First-principles data

Ti₃IrPtIn₃ [#174] by DFT-r2SCAN → V_zz at the Ti nucleus 5.19 ×10²¹ V/m², electric field gradient asymmetry η at the titanium nucleus 0.07, Ti NQCC (absolute value) 31.0 MHz, highest pure quadrupole resonance frequency of titanium 6.64 MHz, V_zz at the In nucleus -8.55 ×10²¹ V/m², electric field gradient asymmetry η at the indium nucleus 0.06